Simulation summary

crystal  symmetry  case  method  result  experiment
Mn4Li3O8  No. 12  -  r²SCAN  formation energy -2.15 eV per atom  -
CrLiS2  No. 166  -  r²SCAN  shear modulus 44 GPa; Young's modulus 108 GPa  -
Li2Ti3Br8  P3m1  -  r²SCAN  volume 24.0 Å³ per atom  -
V2FeSbO8  No. 65  transition: Néel  r2SCAN+U fit to orders  mean-field Néel temperature by the fit to orders 223 K; Curie-Weiss temperature by the fit to orders -55 K; magnon bandwidth by the fit to orders 121 meV; magnon speed by the fit to orders 12.7 km/s  -
cubic Laves phase lanthanum dialuminide  -  -  r²SCAN  bulk modulus 70 GPa; shear modulus 48 GPa; Young's modulus 118 GPa  bulk modulus 69 GPa
CrFeF6  No. 148  start: HSE06  G0W0 from HSE06  band gap by G0W0 from HSE06 6.01 eV; least direct gap within one spin by G0W0 from HSE06 6.01 eV; splitting of the conduction edge between the spins by G0W0 from HSE06 2.38 eV; splitting of the valence edge between the spins by G0W0 from HSE06 1.69 eV  -
CeThC  P4/nmm  -  r²SCAN  volume 24.2 Å³ per atom  -
BiCaBr2  No. 164  -  r2SCAN+rVV10  calculated band gap 0.93 eV  -
diboron trioxide-II  -  temperature: 1200  PET-MAD corrected by r2SCAN  mean linear thermal expansion from 300 K to 1200 K in dynamics under a potential corrected by DFT 9.4 10⁻⁶/K; largest less least expansion among the cell's axes, from 300 K to 1200 K, in dynamics under a potential corrected by DFT 6.0 10⁻⁶/K; size of the mean linear thermal expansion from 300 to 1200 K 9.4 10⁻⁶/K  -
Tl2GeBr4Cl2  No. 44  -  rev-vdW-DF2  formation energy -0.81 eV per atom  -
Rb5Nb4VO15  P4  -  r2SCAN+rVV10  volume 15.3 Å³ per atom  -
U2CrN3  No. 71  spin-paired calculation  r²SCAN  volume 12.3 Å³ per atom  -
Co4MnSc3  No. 229  -  r²SCAN  lead of parallel spins with both orders on one structure 86.4 meV per magnetic atom; change of the lead of parallel spins for each 1% more volume -2.03 meV per magnetic atom; excess volume of parallel spins over the opposed order -1.19 %; size of the moments with parallel spins over that in the opposed order 1.06  -
Mo2Pr2Si4C  No. 65  -  PBE  density 6.19 g/cm³; energy above competing phases 20 meV/atom; states at Fermi level 0.52 per eV per atom  -
PbMn2O6C  No. 1  -  a learned potential, harmonic, on a structure that the potential relaxed and DFT didn't  lowest optical phonon at Γ (negative if imaginary) by a learned potential 41 cm⁻¹; highest phonon at Γ without the LO shift by a learned potential 1481 cm⁻¹; lowest phonon among the waves that double the cell (negative if imaginary) by a learned potential 21 cm⁻¹; most imaginary phonon (negative, or 0 if there is none) by a learned potential 0 cm⁻¹; top of the phonon spectrum by a learned potential 1561 cm⁻¹; mean phonon frequency by a learned potential 435 cm⁻¹  -
ZnPd2Mg  No. 123  -  r²SCAN  shear modulus 53 GPa; Young's modulus 141 GPa  -
WNaCs2Br6  No. 225  -  r2SCAN+rVV10  calculated band gap 2.02 eV  -
RuMo3  No. 223  -  r²SCAN  density 10.60 g/cm³; energy above competing phases 72 meV/atom; cohesive energy 5.74 eV/atom; states at Fermi level 1.00 per eV per atom  -
ZnPb2F6  No. 64  -  HSE06  magnetic moment 0.00 μB per atom  -
PtNa2Se2  No. 36  -  rev-vdW-DF2  density 5.87 g/cm³; energy above competing phases -20 meV/atom  -
MnThC2  No. 38  -  r²SCAN  largest atomic moment 2.39 μB; magnetisation 0.00 T; size of the spin polarisation at Fermi level 0.0 %; lead of parallel spins over the best other order -35 meV per magnetic atom  -
ZnSr2F6  No. 139  -  PBE  volume 14.4 Å³ per atom  -
K2V3O10P  No. 33  -  r2SCAN+U  density 3.11 g/cm³; energy above competing phases 6 meV/atom  -
Be5Cl4F6  No. 81  -  HSE06  calculated least direct gap 7.88 eV  -
Ba5B3O9Cl  No. 20  -  r²SCAN  calculated least direct gap 4.39 eV  -
GdEuO2Cl  No. 12  -  PBE  formation energy -3.05 eV per atom  -
GaMoO9As2  No. 103  -  r2SCAN+U  magnetic moment 0.00 μB per atom  -
K3TlO2  P-4m2  -  DD-r2SCANH with spin-orbit coupling  excess of the least direct gap over the band gap by DD-r2SCANH 0.84 eV  -
Tilden's reagent  No. 62  -  HSE06  calculated least direct gap 3.32 eV  -
Sc2CaS4  No. 62  -  r2SCANh  calculated band gap 2.26 eV  -
NiMnP  No. 129  -  r2SCAN+rVV10  formation energy -0.64 eV per atom  -
NiMgSi2O6  No. 15  -  r2SCAN+U  formation energy -2.76 eV per atom  -